Simulation summary

According to PBEsol, Si2Ge (Pm) has an average nearest-neighbor distance for germanium atoms of 2.367 angstrom.